cubic NiP₂ was studied in DFT-r2SCAN, where its visible light transmittance of a film 200 nm thick equals 0.0 %, its optical reflectivity at a wavelength of 633 nm equals 55 %, its quasi-static Q_LSPR (−ε_1/ε_2) at 633 nm equals 0.00 and its 633 nm reflectivity contrast between light polarizations equals 0 points.
Within DFT-r2SCAN, half-Heusler NiZnSb is found to have an electrical resistivity due to phonon scattering at room temperature in the direction of highest conductivity, calculated with r²SCAN of 7.72 μΩ·cm, a ratio of the largest to the smallest principal resistivity calculated with r2SCAN of 1, a phonon-limited resistivity at 77 K from the Ziman formula (r2SCAN) of 1.28 μΩ·cm, a temperature coefficient of the phonon-limited resistivity at room temperature in r2SCAN of 0.358 % per K, a r2SCAN Drude scattering time τ at room temperature of 13.8 fs and an intraband plasma energy at the r2SCAN level of 6.78 eV.